With ωB97M-V//r2SCAN+rVV10, we obtain for SiH2Br2 adsorbed on the α-cristobalite SiO2 (101) surface (4.9 single silanols nm⁻²) (coverage 0.61 per nm², intact) (remark: the same calculation in r2SCAN+rVV10 missed its lab check) an E_ads (negative for stable adsorption) of -0.48 eV.

Calculations on the transition state for gas-phase ligand exchange between BCl3 and AlI3 to give BCl2I and AlClI2 (singlet path, step 2 of 2) with ωB97X-D3(BJ) yield a r(B–Cl) of the scissile bond of 2.50 Å, a MBO(B–Cl) for the bond broken during the reaction of 0.32, a r(Al–I) of the scissile bond of 2.68 Å, a MBO(Al–I) for the bond broken during the reaction of 0.61, a B-I bond distance (bond that forms during the reaction) of 2.22 Å and a Mayer bond order (MBO) of the B–I bond created during the reaction of 0.97.

With r2SCAN+rVV10, we obtain for HF/a-HfO2 at 3.3 HF adsorbed per nm², with 6.7 OH per nm² before adsorption (1.20 nm² cell) (remark: a rebuilt layer, which a real surface needn't reach; from a provisional projection; one patch of a glass that a learned potential made) a baseline mean ICOHP per surviving Hf–O back bond, prior to modification, surface Hf that goes on to bond 1 added F of -4.78 eV and a final-state average ICOHP of the unbroken back bonds to O of surface Hf atoms having 1 added F neighbours of -4.94 eV.

With harmonic transition-state theory on RPBE//rev-vdW-DF2, we obtain for SiCl2I2* → SiCl2I* + I* on Si-terminated TiSi(210) (b < c < a) (remark: the barrier may be too low, as DFT didn't follow the whole path; it probably has a faster way to split) a base-10 logarithm of the per-site reverse rate constant in s⁻¹ at 300 °C and unit coverages of 5.4 and a log10 of the reaction probability per gas-surface collision at 300 °C of -0.7.

With rev-vdW-DF2, we obtain for CH on the (111) surface of molybdenum a net atoms-in-molecules (AIM) charge of the adsorbate of -1.03 e, a ΔΦ_ads at an area of 1.2 nm² per adsorbate of -0.08 eV and a highest harmonic wavenumber of the adsorbate of 2900 cm⁻¹.

With scalar-relativistic CCSD(T), we obtain for an isolated neutral Mg–Nb atom pair (lowest electronic state found, relative to the separate atoms) (remark: not checked against measurements) a pair potential V(r) at r = 0.25 Å of 5708.4 eV, a pair potential V(r) at r = 0.3 Å of 3716.7 eV, a pair potential V(r) at r = 0.35 Å of 2548.1 eV, a pair potential V(r) at r = 0.4 Å of 1826.9 eV, a pair potential V(r) at r = 0.45 Å of 1348.3 eV and a pair potential V(r) at r = 0.5 Å of 998.0 eV.

With rev-vdW-DF2//r2SCAN+rVV10, we obtain for the reaction PH3(g) → PH2* + H* (dissociative adsorption; PH2 goes to the Ge atom and H to the P atom) at the two atoms of one dimer (bare Ge and bare P) on 2×1-reconstructed clean Ge(001) (2.56 nm² cell) (remark: r2SCAN+rVV10 missed its lab check on barriers) a TS energy vs. separated reactants of 0.06 eV and a reverse activation energy of 1.16 eV.

Calculations on zinc in an interstitial position in titanium disilicide [Fddd] with r2SCAN meta-GGA yield a net Bader charge of zinc of -0.87 e, a Zn magnetic moment of 0.0 μB, a relaxation volume of 19.9 Å3, a closest Zn-Si contact of 2.18 Å and a closest Zn-Ti contact of 2.59 Å.

Calculations on antipolar o-ZrO2 (Pbca) (clamped to the polar phase's (001) plane at -1% biaxial strain, in its own lowest orientation) with r2SCAN meta-GGA (remark: not checked against measurements) yield a shortest pseudocubic lattice parameter of 5.021 Å, a bpc (apc ≤ bpc ≤ cpc) of 5.119 Å and a longest pseudocubic lattice parameter of 5.233 Å.

Calculations on Ta substituting for one Al atom in the top layer of Al/Sc-terminated Al3Sc(111) with BEEF-vdW on rescaled rev-vdW-DF2 geometries (remark: the same calculation in rev-vdW-DF2 missed its lab check on pure metals) yield a reaction energy ΔE for host + Ta(s) → Ta-substituted host + Al(s) of 1.88 eV and an E_seg (vs. equivalent site 4.9 Å deep, negative when this site is preferred) of 0.49 eV.

Calculations on WCl6 + HN(CH3)2 → W(N(CH3)2)Cl5 + HCl (protonolysis, gas phase) with transition-state theory with Eckart tunneling on r2SCAN-D4//ωB97X-D3(BJ) (remark: the same calculation in ωB97M-V missed its lab check on rates) yield a log₁₀[k∞(100 °C)/(cm³ molec⁻¹ s⁻¹)] of -24.6, a log₁₀[k∞(200 °C)/(cm³ molec⁻¹ s⁻¹)] of -22.5, a log₁₀[k∞(300 °C)/(cm³ molec⁻¹ s⁻¹)] of -21.1 and a log₁₀[k∞(400 °C)/(cm³ molec⁻¹ s⁻¹)] of -20.1.

Calculations on an N atom (bonded to 2 N, and to Ru of the surface) of intact adsorbed benzotriazole on pristine RuAl (110) facet (coverage 1.00 per nm²) with r2SCAN+rVV10 yield a lower end of the N–N bond-length range of 1.37 Å, a maximum bond distance r_max(N–N) of 1.40 Å, a length of the N-Ru bond to the substrate of 2.13 Å and a height relative to the topmost heavy atom of the surface before adsorption of 2.1 Å.

Calculations on the gas-phase dissociative ionization e⁻ + GeMe3(dmae) → GeMe2(dmae) + CH3⁺ + 2 e⁻ (dmae: 2-dimethylaminoethoxo) with r2SCAN-D4//ωB97X-D3(BJ) (remark: not checked against measurements) yield a thermodynamic threshold energy at 0 K of 13.16 eV.

With transition-state theory on r2SCAN+rVV10, we obtain for the reaction Si-O + NH3 → Si-NH2 + H-O of one molecule with one Si-O bond in amorphous carbon-doped silicon oxide (SiCOH) with a methyl/Si molar ratio of one third (represented by Si30C10O55H30) (at one 1.6 Å bond picked as typical, with the attacked Si bonded to 4 O, and the leaving O to 2 Si at an angle of 153° to the bond) (remark: not checked against measurements; the glass is a bond-switching model; rough, as the saddle's unstable mode wasn't resolved; no tunnelling or back reaction) a log10 of the pre-exponential factor in s⁻¹ at 900 °C, including the zero-point contribution of 13.1.

Calculations on the reaction Ru(EtCp)* → Ru(cyclo[C(CHCH3)CHCHCHCH])* + H* on Ru(0001) with rev-vdW-DF2 (remark: this method missed its lab check) yield a reaction barrier measured from the adsorbed reactant of 0.72 eV.

Calculations on the gas-phase reaction Al(CH3CH(CH3)O)(CH3)2 → AlH(CH3)2 + CH3C(CH3)O with transition-state theory on PBE0-D3(BJ) with Lindemann falloff (remark: the same calculation in ωB97M-V missed its lab check on main-group rates; the saddle lies below the separated products) yield a log10(k_uni/s⁻¹) at 300 °C, 100 Pa N2 buffer gas of 0.8.

With HISS, we obtain for the F_O defect in amorphous InGaZnO4 with a low mass density of 5.24 g cm⁻³ (at an O site originally bonded to Ga at 1.86 Å, Ga at 1.88 Å, Zn at 2.04 Å) (remark: a learned potential made the glass; not checked against measurements; one site in one model) a reaction energy ΔE for V_O (charge 0) + ½F2 → filled site (charge +1) with EF at the conduction band minimum (negative if favourable) of -4.72 eV and a reaction energy ΔE for V_O (charge +2) + ½F2 → filled site (charge +1) with EF at the conduction band minimum (negative if favourable) of -4.93 eV.

With HSE06 hybrid DFT, we obtain for the complex formed by an iron substitutional on gallium and hydrogen in an interstitial position in monoclinic gallium sesquioxide (charge +1, spin 5/2, on the Ga site with 6 O at a mean 2.00 Å, about Cs symmetry, nucleus: O with 1 H at 1.05 Å, 2 Ga at 1.93 Å and 1 Fe at 2.16 Å, 2.16 Å from the atom with the most spin) a ¹⁷O Fermi contact term of -9.72 MHz, a ¹⁷O dipolar hyperfine coupling T (A∥ = a_iso + 2T) of -2.12 MHz, a ¹⁷O quadrupolar coupling constant CQ of 2.01 MHz, a nuclear quadrupole coupling asymmetry η of 0.84, a Voronoi atomic spin population ρ of 0.048 electrons and a s-projected spin magnetization within the atom's PAW sphere of 0.006 electrons.

Calculations on the reaction [C5HF6O2]* + Mo(CO)6 → [C5HF6O2]Mo(CO)5* + CO at a full inhibitor layer of hexafluoroacetylacetone (enol) (bound by Hhfac + OH* → C5HO2F6* + H2O; 2.7 per nm²) on amorphous Al2O3 with 7.2 OH per nm² (1.11 nm² cell, gas at 10 Pa) with transition-state theory on HSE06-D3(BJ)//r2SCAN+rVV10 (remark: not checked against measurements; from a constrained structure, not a true saddle; one patch of a glass that a learned potential made; the slab has a lower form; with estimated vibrations) yield an activation energy of the reaction from the adsorbed state, from the local Arrhenius slope at 250 °C of 2.00 eV, a log10[k(250 °C)/s⁻¹] for the adsorbed precursor state reacting of -7.0, a log10 of the rate constant of the reverse reaction in s⁻¹ at 250 °C of 7.2 and a base-10 logarithm of the reactive sticking coefficient, 250 °C of -20.3.

Calculations on an In atom (neighbours O at 2.06, 2.13, 2.18, 2.18 and 2.19 Å; nearest metal Zn at 2.94 Å; 4.95 Å from the defect) at an O vacancy (charge +1; the missing O was bonded to 1 In and 3 Zn; nearest metals Zn at 1.3 Å, Zn at 1.7 Å, Zn at 2.3 Å, In at 2.6 Å and Zn at 3.3 Å) in amorphous ternary oxide containing indium and zinc in a mole ratio of 1 to 5 with r2SCAN meta-GGA (remark: not checked against measurements; a learned potential made the glass; it may ionize in a larger cell; this method's Ga and In couplings were 30 to 70% too small in two measured radicals; the isotropic part lacks core polarization; this form is never the stable one in HSE06) yield a ¹¹⁵In isotropic hyperfine coupling constant of 96.0 MHz, a smallest-magnitude principal value of the ¹¹⁵In hyperfine tensor of 94.0 MHz, a ¹¹⁵In hyperfine coupling tensor principal component (intermediate in magnitude) of 94.0 MHz and an A_max(¹¹⁵In) (hyperfine principal value of largest magnitude) of 101 MHz.

Calculations on Pca2₁ HfO2 with Gd on 12.5% and Ta on 12.5% of the cation sites (stress-free, one quasi-random Hf24Gd4Ta4O64 cell) with HSE06 hybrid DFT yield a mean strain-clamped static permittivity, electronic plus ionic of 23.4, a static dielectric constant along the long a axis at fixed strain of 20.0, a strain-clamped static dielectric constant εbb of 25.7 and a static dielectric tensor component ε33 at fixed strain, with 3 along the polar axis c of 24.6.

Calculations on the reaction C6H6* → cyclo[CCHCHCHCHCH]* + H* on Mo/N-terminated β-Mo2N(001) with harmonic transition-state theory on RPBE//rev-vdW-DF2 yield a 200 °C forward rate constant, log10(k/s⁻¹) of 1.8, a 300 °C forward rate constant, log10(k/s⁻¹) of 3.8, a 400 °C forward rate constant, log10(k/s⁻¹) of 5.2, a base-10 logarithm of the per-site reverse rate constant in s⁻¹ at 300 °C and unit coverages of 7.0 and a log10 of the reaction probability per gas-surface collision at 300 °C of -5.4.

Calculations on Ge on Ta's site in TaSi2 [P6222] with PBEsol + defect scattering theory (remark: not checked against measurements) yield a direction-averaged residual resistivity per atomic percent in the dilute limit of 64.4 μΩ cm per at.%.

Calculations on randomly distributed O interstitials in Ni2Al3 [P-3m1] (6.0 per 100 lattice sites, begun on the site that a DFT search chose, atoms at rest, averaged over directions) with PBEsol + Kubo-Greenwood (remark: not checked against measurements; the interstitials may not be on their most stable site; another site could change it twofold or more; many interstitials left their starting site; not fully relaxed) yield a residual resistivity ρ0 of 90.0 micro-ohm cm and a residual resistivity per unit defect concentration of 15 μΩ cm per % of sites.

With scalar-relativistic MP2, we obtain for an isolated neutral Cs–Bi atom pair (lowest electronic state found, relative to the separate atoms) (remark: not checked against measurements; lacks spin-orbit coupling, which matters here) a pair potential V(r) at r = 2 Å of 10.65 eV, a pair potential V(r) at r = 2.2 Å of 5.093 eV, a pair potential V(r) at r = 2.4 Å of 2.380 eV, a pair potential V(r) at r = 2.6 Å of 1.116 eV, a pair potential V(r) at r = 2.8 Å of 0.252 eV and a pair potential V(r) at r = 3 Å of -0.313 eV.

Calculations on polar o-ZrO2 co-doped with cation-site Sc (3.12%) and anion-site Cl (1.56%) (stress-free, one quasi-random Zr31ScO63Cl cell) with HSE06 hybrid DFT (remark: not checked against measurements) yield a calculated VBM–CBM gap (counting any defect levels) of 5.51 eV.

With r2SCAN ΔSCF on r2SCAN+rVV10 geometries, we obtain for a C atom (in C2H5; bonded to 2 H and C, and to 2 Rh of the surface) of reacted ZnEt2 (split into C2H5Zn (on Rh) and C2H5 (on Rh)) on clean (111) surface of rhodium (coverage 1.01 per nm²) (remark: not checked against measurements; other products may be lower) a core-level C 1s binding-energy shift (relative to C bonded to 2 H, C and Zn in gaseous ZnEt2, after adding the adsorbate-free surface's work function) of -0.46 eV, an initial-state part of the C 1s shift (relative to C bonded to 2 H, C and Zn in gaseous ZnEt2, after adding the adsorbate-free surface's work function) of 2.61 eV and a final-state (screening) part of the C 1s shift (relative to C bonded to 2 H, C and Zn in gaseous ZnEt2, after adding the adsorbate-free surface's work function) of -3.07 eV.

With HISS, we obtain for substitutional F at the O site in a-InGaZnO with In:Ga:Zn = 4:2:3 (at an O site originally bonded to In at 2.07 Å, In at 2.10 Å, In at 2.17 Å) (remark: a learned potential made the glass; not checked against measurements; one site in one model) a reaction energy ΔE for V_O (charge 0) + ½F2 → filled site (charge +1) with EF at the conduction band minimum (negative if favourable) of -4.36 eV and a reaction energy ΔE for V_O (charge +2) + ½F2 → filled site (charge +1) with EF at the conduction band minimum (negative if favourable) of -4.75 eV.

Calculations on the gas-phase reaction AlH(CH3)Cl → Al(CH3)Cl + H with CCSD(T)//PBE0-D3(BJ) (remark: not checked against measurements) yield an enthalpy of reaction at 298 K of 353.9 kJ mol⁻¹.

With PBE0-D3(BJ)//ωB97X-D3(BJ), we obtain for the gas-phase dissociative electron attachment e⁻ + IrCp(NH3) → IrCp⁻ + NH3 (remark: not checked against measurements) a thermodynamic threshold energy at 0 K of 0.50 eV.

With r2SCAN meta-GGA, we obtain for LiPt7 [Fm-3m] (remark: not checked against measurements) a ρ₀λ product (constant mean free path approximation) of 5.40 ×10⁻¹⁶ Ω m².

Calculations on an In atom (bonded to 4 O; to 5 O without the defect; 2.63 Å from the defect) at an O vacancy holding one H (charge +1; as H on metal; the missing O was bonded to 2 In and 1 Ga; nearest metals Ga at 1.8 Å, In at 2.6 Å, In at 2.6 Å, Ga at 2.9 Å and In at 3.6 Å) in amorphous In-Ga oxide (In:Ga = 3:1) with HSE06 on r2SCAN geometries (remark: such values missed their lab check, which had only other elements; a learned potential made the glass) yield a ¹¹⁵In quadrupolar coupling constant C_Q of -358 MHz.